DFT results

Formula, Case, Method, Remark, Result
copper at the coincidence-lattice interface of molybdenum (110) with the nitrogen-terminated (111) face of TiN, "0.98 nm² of interface per solute atom, surface cell ratio 14:13, relative rotation 0.8°, residual TiN strain 0.2% / -2.7%", r2SCAN, "this method missed its lab check; an idealized interface, with no sites tried inside the TiN; the fracture surfaces are metastable", "effect of solute on work of separation, per solute atom, Rice-Wang (positive = cohesion-enhancing, negative = embrittling), Mo-side fracture surface carrying the solute -1.13 eV; change in work of separation per unit area (solute on the Mo fracture surface) -0.18 J/m²"
S impurity at the Mo(110)/bcc-Ta(110) coincidence-site-lattice interface, "1 solute per 0.63 nm², 9:8 surface unit cell match, twist angle 19.5°, Ta strain 1.1% and 1.1%", r2SCAN, "this method missed its lab check; an idealized interface, with no sites tried inside the Ta; an atom of the conductor has entered the other material", "effect of solute on work of separation, per solute atom, Rice-Wang (positive = cohesion-enhancing, negative = embrittling), Ta-side fracture surface carrying the solute -3.88 eV; change in work of separation per unit area (solute on the Ta fracture surface) -0.98 J/m²"
bcc W symmetric tilt Σ9 (114)/[1-10] GB with B solute, solute concentration at the boundary of 1 atom/0.85 nm², RPBE, only its sign in r2SCAN was checked against measurements, "Rice-Wang ΔW_sep per solute, no solute migration to a better surface site after cleavage (< 0 embrittling) 0.56 eV"
H interstitial at the Σ5 (310)/[001] symmetric tilt GB in CoSi2 (fluorite structure), solute concentration at the boundary of 1 atom/0.89 nm², PBEsol, not checked against measurements; the fracture surfaces are metastable, "Rice-Wang change in cleavage work per impurity atom (negative when embrittling), impurity at its minimum-energy site on either cleaved surface -0.47 eV"